Simulation summary

* amorphous In-Ga-Zn oxide (In:Ga:Zn = 1:2:1), O atom (of those within 4 Å) whose 1s level changes most at interstitial H (charge -1): r²SCAN (remark: such values missed their lab check; a learned potential made the glass; most sites include a lasting rearrangement of the glass; most sites probably have a lower form) size of the quadrupole coupling C_Q of ¹⁷O (mean over the 4 sites where it's bonded to 1 In, 2 Ga and 1 Zn) 2.87 MHz, size of the quadrupole coupling C_Q of ¹⁷O (mean over the 3 sites where it's bonded to 1 In, 1 Ga and 1 Zn) 4.90 MHz
* aqueous cleavage of the Sn-O bond of Sn(OH)3-OIn(OH)2(H2O) (a cluster model of an oxide of In, Ga, Zn or Sn, such as IGZO or ITO) by water, 3 further explicit waters, in pure water, hydrolysis: LC-ωPBE-D3(BJ)/SMD//B3LYP-D4 (remark: this method missed its lab check; the change with temperature is unreliable; the metal has fewer neighbors than in many solids, so may react far more easily than its film; the metal may hold too few waters; ωB97M-V's barriers on metals are below measured ones; forms with a further bridge, which can be much lower, were left out) log10 of the Eyring rate per bond in s⁻¹ (80 °C, in pure water) 6.1, log10 of the Eyring rate per bond in s⁻¹ (160 °C, in pure water) 7.6
* a-Ga-Zn-O (cation ratio Ga:Zn = 5:1), H atom (of a hydroxyl; nearest O at 0.988 and 2.84 Å; its O has Ga at 1.87 Å (which has 4 O), Ga at 1.91 Å (4 O); H at 1.53 Å) at two interstitial H from a split H2 (charge 0; as one H on metal and a hydroxyl; the metals nearest to either H are Ga at 1.6 Å, Ga at 2.4 Å, Ga at 2.5 Å, Zn at 2.8 Å and Ga at 3.0 Å): LAK on r2SCAN geometries (remark: such values missed their lab check, which had only other elements; a learned potential made the glass) quadrupole coupling C_Q of ²H 0.232 MHz, field-gradient asymmetry η 0.12
* pseudomorphic Al₀.₂₅Ga₀.₇₅N layer on a GaN(0001) substrate, Al atom (bonded to 4 N at 1.84 to 2.21 Å; 2.7 Å from the defect's centre; 0.8 Å into the Al0.25Ga0.75N from the interface at the Ga face (0001) of GaN) at an N vacancy (charge +3; 3.5 Å into the Al0.25Ga0.75N from the interface at the Ga face (0001) of GaN) in a stack: HSE (remark: one small model of the interface; the alloy is an ordered stand-in) intrinsic-atomic-orbital (IAO) charge of Al (ground state) 1.11 e
* BP/WSSe bilayer with BP on top and WSSe ordered Se-W-S from the bottom, in AbA Ba stacking, sites lettered from the bottom, anions in capitals, strained to a common lattice: r2SCAN+rVV10 (remark: not checked against measurements) interlayer spacing between the facing atomic planes 3.544 Å, electrostatic potential step (vacuum above minus below) -664.5 mV, interlayer shear mode of rigid layers 11.6 cm-1, interlayer breathing mode of rigid layers 50.2 cm-1, electron transfer from the lower layer to the upper -3.52 ×10¹² cm⁻²
* Mo (space group Im3̄m), (100) cleavage with Li replacing Mo atoms at the fracture plane, 2.52 Li per nm² or 1 per 4 primitive cells of the plane, neutral cell, cut between atomic planes 1.58 Å apart: PBEsol on rescaled r2SCAN geometries (remark: the same calculation in r2SCAN missed its lab check; may be of another magnetic state) change in the relaxed work of separation per Li atom (its segregation energy from the crystal to the new surface, negative if it embrittles) -2.56 eV, relative change in the relaxed work of separation (from the pure crystal's) -14.8 %
* non-crystalline In–Ga–Zn oxide with [In]:[Ga]:[Zn] = 3:2:1, O atom (neighbours Ga at 1.81 Å (which has 4 O), Ga at 1.88 Å (5 O), In at 2.10 Å (6 O); 3.45 Å from the defect) at an O vacancy holding one H (charge +1; as H on metal; the missing O was bonded to 3 In and 1 Ga; nearest metals In at 2.1 Å, In at 2.3 Å, In at 2.3 Å, Ga at 2.4 Å and Ga at 3.7 Å): HSE06 on r2SCAN geometries (remark: such values missed their lab check; a learned potential made the glass; the sign means little, as η is near 1) quadrupole coupling C_Q of ¹⁷O 4.09 MHz, field-gradient asymmetry η 0.86
* gas-phase oxidative addition Rh(EtCp)(CO) + CH3CH2I → Rh(C2H5)(EtCp)I(CO): ωB97M-V//ωB97X-D3(BJ) (remark: this method missed its lab check on activation energies; backside and radical paths weren't searched) activation enthalpy at 298 K (from separated reactants, singlet path) -11.5 kJ/mol